Ge$_{5}$Si$_{3}$ (P3m1); HSE06@PBE; calculated widest gap near the Fermi level: 0.898 eV; calculated gap between filled and empty levels: 0.898 eV
corundum-type Ga$_{2}$O$_{3}$, (0001) surface plane, film thickness 9.0 Å; PBE+D3; ionization potential: 7.00 eV
TiNi (P4/mmm); DFT (PBE); resistivity times mean free path, ρλ (along c): 5.114 10⁻¹⁶ Ω m²
TaNbN$_{2}$ (Imm2); DFT (r2SCAN); density of states within about 0.2 eV of the Fermi level: 0.047 states/eV per atom